DFT results

Formula & Symmetry & Method & Overall share of the conduction edge's spins on one axis in HSE06 [%] & Valley splitting of the valence edge in HSE06 [meV] & Excess of the least direct gap over the band gap with spin-orbit coupling in HSE06 [eV] \\
\hline
Ag3Al2Te4I & I-4m2 & HSE06 with spin-orbit coupling & 50 & 0.000 & 0.00 \\